* Pb2MgSnTe4 (R-3m, #166): HSE06 hybrid DFT volume per atom 31.9 Å^3/atom
* TiZrSnC (P63mc, #186): rVV10 volume per atom 16.9 Å^3/atom